Simulation summary

| formula | symmetry | case | functional | remark | result | lab value |
|---|---|---|---|---|---|---|
| Cu<sub>2</sub>MgGeTe<sub>4</sub> | I-42m, No. 121 | - | the study of doping limits (r2SCAN+rVV10, against HSE06's band edges) | - | E<sub>CBM</sub> − E<sub>pin</sub> for n-type doping 0.48 eV; p-type doping limit above the VBM -0.07 eV; larger of the n-type and p-type doping limits 0.48 eV | - |
| Li<sub>2</sub>TaO<sub>3</sub> | Immm, No. 71 | - | r2SCAN+rVV10 | - | volume 9.0 Å³/atom | - |
| TcMn<sub>4</sub>Ge<sub>3</sub> | P-31m, No. 162 | - | DFT (r2SCAN) | - | crystallographic density D<sub>x</sub> 7.60 g cm⁻³; signed distance to the hull of all other phases (positive above) -6 meV per atom; cohesive energy per atom 4.06 eV atom⁻¹; D(E<sub>F</sub>) 0.36 per eV per atom | - |
| (110) chalcopyrite GaAs<sub>0.5</sub>P<sub>0.5</sub> surface | - | - | r2SCAN+rVV10 | - | specific surface energy 0.95 J m-2 | - |
| KFePO<sub>4</sub> | P2<sub>1</sub>/c, No. 14 | - | r2SCAN+U | - | bulk modulus K 50 GPa | - |
| LaTe3 | Cmcm | - | rev-vdW-DF2 | - | crystallographic density D<sub>x</sub> 6.74 g cm⁻³; signed distance to the hull of all other phases (positive above) -11 meV per atom; D(E<sub>F</sub>) 0.25 per eV per atom | density 6.88 g/cm³ (orthorhombic (pseudotetragonal)) |
| (10-2) PrTaO<sub>4</sub> surface | P2<sub>1</sub>/c, No. 14 | - | DFT (r2SCAN) | - | specific surface energy 1.10 J m-2 | - |
| Rb<sub>2</sub>AgAsS<sub>4</sub> | P-1, No. 2 | - | DFT (r2SCAN) | - | high-frequency dielectric constant ε<sub>∞</sub> (r2SCAN) 4.10 | - |
| (11-23) In<sub>3</sub>VO<sub>6</sub> surface | R-3, No. 148 | - | DFT (r2SCAN) | - | E<sub>ad</sub> of NH<sub>3</sub> on a metal(loid) cation -1.42 eV | - |
| Pr2ErSi2 | P4/mbm | (221) surface | DFT (r2SCAN) | - | specific surface energy 1.27 J m-2 | - |
| La<sub>6</sub>Ga<sub>11</sub>TaO<sub>28</sub> | C2, No. 5 | - | DFT (r2SCAN) | - | bulk modulus K 138 GPa | - |
| Pr3P2 | C2/m | - | r2SCAN+D4 | 4f moments left out; the magnetic order is undecided | maximum local magnetic moment 0.07 μ_B; μ_0M_s 0.04 T; abs(P(E<sub>F</sub>)) 12 % | - |